First-principles data

With r2SCAN-L, we obtain for a neutral Ga vacancy defect (VGa) (site 1 of 2) in Ga$_{3}$AlB$_{4}$N$_{8}$ [Cm, no. 8] (relative to the pure elements, supercell of 32 atoms) (remark: doubtful: it includes the strain energy of another functional's geometry) a formation enthalpy of 5.1 eV. With MACE-MPA-0 (machine-learned potential), we obtain for a neutral Cd vacancy defect (VCd) (site 1 of 4) in Cd$_{7}$S$_{5}$Se$_{2}$ [I$\bar{4}$m2, no. 119] (relative to the pure elements, supercell of 28 atoms) a formation enthalpy of 3.1 eV. With GGA-PBEsol, we obtain for the neutral H interstitial (H$_{\mathrm{i}}$) in BaPt$_{3}$Cu$_{2}$ [P6/mmm, no. 191] (relative to the pure elements, supercell of 36 atoms) a formation enthalpy of 0.0 eV. Calculations on a neutral Cd vacancy (site 5 of 5) in Cd5HgSeTe5 [P3m1] (36-atom cell, from the pure elements) with GGA-PBEsol yield a formation enthalpy of 2.6 eV. With r²SCAN, we obtain for a neutral Ba vacancy defect (VBa) in trigonal BaSi$_{2}$ (27-atom simulation cell, Ba-rich chemical potentials) a formation enthalpy of 2.6 eV. Calculations on a neutral native Sc interstitial (Sc$_{\mathrm{i}}$) in Sc$_{6}$As$_{3}$PS$_{2}$ [C2/m, no. 12] (relative to the pure elements, supercell of 36 atoms) with PET-MAD-S 1.6 (machine-learned potential) yield a formation enthalpy of 4.2 eV. Calculations on a neutral native Ga interstitial (Ga$_{\mathrm{i}}$) in In$_{2}$GaAlP$_{4}$ [Amm2, no. 38] (relative to the pure elements, supercell of 32 atoms) with vdW-DF2 yield a formation enthalpy of 3.2 eV. With DFT-LDA, we obtain for a neutral Sn vacancy defect (VSn) in Si$_{3}$Ge$_{2}$Sn [I$\bar{4}$m2, no. 119] (relative to the pure elements, supercell of 30 atoms) (remark: doubtful: it includes the strain energy of another functional's geometry) a formation enthalpy of 1.8 eV. Calculations on a neutral Al vacancy defect (VAl) (site 5 of 7) in Al$_{7}$P$_{2}$As$_{5}$ [Cm, no. 8] (relative to the pure elements, supercell of 42 atoms) with SevenNet-l3i5+D3(BJ) (machine-learned potential) yield a formation enthalpy of 2.7 eV. Calculations on the neutral F interstitial (F$_{\mathrm{i}}$) in ordered Sn$_{0.5}$Ge$_{0.125}$Si$_{0.375}$ [Amm2, no. 38] (relative to the pure elements, supercell of 32 atoms) with GGA-PBEsol yield a formation enthalpy of -2.4 eV. With TM, we obtain for a neutral Fe vacancy defect (VFe) in TiMnFe$_{4}$ [F$\bar{4}$3m, no. 216] (relative to the pure elements, supercell of 24 atoms) (remark: doubtful: it includes the strain energy of another functional's geometry) a formation enthalpy of 2.5 eV. With HSE, we obtain for a neutral Ag vacancy defect (VAg) (14-fold site) in LaAg$_{6}$Al$_{2}$ [P4/mmm, no. 123] (relative to the pure elements, supercell of 36 atoms) (remark: doubtful: it includes the strain energy of another functional's geometry) a formation enthalpy of 0.9 eV. With MACE-MPA-0 (machine-learned potential), we obtain for a neutral Cr-on-Ti antisite in TiCr2Mn [F-43m] (32-atom cell, from the pure elements) a formation enthalpy of 0.3 eV. With HSE, we obtain for a neutral Co antisite on the Ir site (CoIr) in Fe$_{4}$IrCoSi$_{2}$ [P$\bar{4}$m2, no. 115] (relative to the pure elements, supercell of 32 atoms) (remark: doubtful: it includes the strain energy of another functional's geometry) a formation enthalpy of 0.7 eV. Calculations on a neutral Se vacancy (site 2 of 2) in Cd3SeTe2 [Cm] (36-atom cell, from the pure elements) with r2SCAN+rVV10 yield a formation enthalpy of 3.0 eV. With rVV10, we obtain for a neutral Ge vacancy (site 2 of 2) in Ge3SiC4 [P-6m2] (32-atom cell, from the pure elements) (remark: doubtful) a formation enthalpy of 5.0 eV. Calculations on the neutral Li interstitial (Li$_{\mathrm{i}}$) in AuGa$_{5}$Te$_{8}$ [P$\bar{4}$2m, no. 111] (relative to the pure elements, supercell of 28 atoms) with PET-OMat-S+D3(BJ) (machine-learned potential) yield a formation enthalpy of -1.1 eV. Calculations on a neutral Sn interstitial in SnSi2Ge3 [Cc] (36-atom cell, from the pure elements) with r2SCAN+rVV10 (remark: doubtful) yield a formation enthalpy of 4.4 eV. Calculations on a neutral Ag vacancy in Ba2AgCuTe2F2 [P-4m2] (32-atom cell, from the pure elements) with r²SCAN yield a formation enthalpy of 0.2 eV. With optB88-vdW, we obtain for the neutral H interstitial (H$_{\mathrm{i}}$) in PtPbAsO$_{6}$ [P312, no. 149] (relative to the pure elements, supercell of 27 atoms) (remark: doubtful: it includes the strain energy of another functional's geometry) a formation enthalpy of -1.1 eV. Calculations on a neutral B vacancy in RbZn2BO3Br2 [R32] (36-atom cell, from the pure elements) with GGA-PBEsol yield a formation enthalpy of 11.1 eV. Calculations on the neutral Ar interstitial (Ar$_{\mathrm{i}}$) in Sc$_{2}$AsSe [P4/mmm, no. 123] (relative to the pure elements, supercell of 32 atoms) with GGA-PBEsol yield a formation enthalpy of 7.6 eV. With HSE, we obtain for a neutral Zn vacancy defect (VZn) (site 5 of 5) in ordered ZnSe$_{0.6}$Te$_{0.4}$ [R3m, no. 160] (relative to the pure elements, supercell of 40 atoms) (remark: doubtful: it includes the strain energy of another functional's geometry) a formation enthalpy of 3.7 eV. With MACE-MPA-0 (machine-learned potential), we obtain for a neutral Ge vacancy (next to 10 Ni) in CoNi6Ge4 [P3m1] (33-atom cell, from the pure elements) a formation enthalpy of 1.2 eV.